Within DFT-LDA, FeB4 [Pnnm] (at 2.5 GPa) is found to have a density of states within about 0.2 eV of the Fermi level of 0.332 states/eV per atom.